Q: What does HSE06-D3(BJ) on r2SCAN+rVV10 geometries give for MoSSe bilayer, AbA AbA stacked, layers Se-Mo-S (lower) and S-Mo-Se (upper) counted from the bottom (at 4 GPa vertical pressure, sites listed from the bottom up, capitals for anions) (remark: not checked against measurements; sensitive to the layer spacing, which this method didn't relax)?
A: The energy (enthalpy) relative to AbA BcB stacking is 269.82 meV per unit cell.